Calculations on the S-S pair (SN–SN) in AlN (charge -1, spin 1/2, about Cs symmetry, nucleus: Al with 4 N at 1.88 to 1.91 Å, 3.27 Å from the atom with the most spin) with DD-PBE0 on HSE06 geometries yield an e²qQ/h of ²⁷Al of -2.78 MHz and a local spin population from Voronoi analysis of 0.010 electrons.